formula & functional & remark & work of separation, W_sep [J m⁻²] \\
\hline
Σ65 (970)[001] symmetric tilt grain boundary in bcc Ta & PBEsol & not checked against measurements; may depend on the cell's size & 4.46 \\